First-principles data

Formula, System, Method, Remark, "Change in ionization potential relative to the bare film (from the bulk VBM, averaged over both surfaces) [eV]"
a free-standing (111) film of 5 cation layers cut from polar orthorhombic (Pca21) Hf0.5Zr0.5O2, "polar axis c, Hf and Zr in alternate planes, at -1.5% biaxial strain, with 1 × (OH⁻ added on the positive face and H⁺ added on the negative face) per 44 Å² cell", one-shot HSE06 on r2SCAN+rVV10 orbitals and geometries, not checked against measurements; sensitive to the arrangement of H, -0.64
unsupported (010) nanosheet comprising 6 cationic layers of m-ZrO2 (P21/c), each surface carrying 3 added H2O per 27 Å², one-shot HSE06 on r2SCAN+rVV10 orbitals and geometries, not checked against measurements; some molecules are loosely bound and turn easily; sensitive to the arrangement of H, -2.31
T-phase (P42/nmc) HfO2 (101) film with 5 layers of metal ions and vacuum on both sides, "indexed with a = 3.6 Å, b = 3.6 Å, c = 5.2 Å, 4 × (O → NH) per 45 Å² on each surface", one-shot HSE06 on r2SCAN+rVV10 orbitals and geometries, not checked against measurements; it may have no barrier to the lower form; sensitive to the arrangement of H; only metastable, -1.63
self-supporting (101)-cut sheet of tetragonal anatase (I41/amd) TiO2 made up of 4 layers of cations, "2×1 surface unit cell, area 39 Å², NH3 adsorbed on both sides, 2 on each", one-shot HSE06 on r2SCAN+rVV10 orbitals and geometries, not checked against measurements; sensitive to the arrangement of H, -3.01